Crystal & Space group & System & Theory & Remark & Density of states within about 0.4 eV of the Fermi level [states/eV per atom] \\
\hline
Sc3FeSi3 & C2/m & nickel on the iron site, 1 out of 6 & PBEsol & - & 0.634 \\
TiPtCoCu & P21/m & - & SCAN+rVV10 & doubtful: the average over energy may be far from the value at the Fermi level itself, and can even change the other way & 0.743 \\
ordered Ta0.5Nb0.5W & Pmmm & neutral missing tantalum atom, cell size N_atoms = 32 & WC & - & 0.736 \\
Ba3ScBi2O9 & P-3m1 & germanium on the bismuth site, 1 out of 4 & PBEsol & - & 0.080 \\
Hf2Ti4NbN7 & I4mm & zirconium on the titanium site (site 4 of 4), Zr doping level: 25% & TM & - & 0.410 \\
Y2Ir4GaGe3 & P-4m2 & neutral missing germanium atom (4-fold site), cell size N_atoms = 30 & HSE06 & - & 0.340 \\
Ca2AgZn4Ge3 & P-4m2 & neutral Ge vacancy (4-fold site), 30-atom cell & optB88-vdW & doubtful: the cell's symmetry or starting geometry may have kept it from a lower structure & 0.356 \\
Rh3NiZn4 & P4/mmm & Ag substituting for Rh (8-fold site), 1 in 12 & r²SCAN & doubtful & 0.474 \\
WMo2Cr & P4mm & - & r²SCAN & - & 0.573 \\
RhPd2Cu9 & P4/mmm & - & vdW-DF2 & - & 0.550 \\
Nb6Fe2CuNi & Fmm2 & - & GAM & - & 1.176 \\
NbWMoSe6 & Cm & bismuth on the selenium site (site 3 of 6), 1 out of 18 & r2SCAN+D3(BJ) & - & 0.342 \\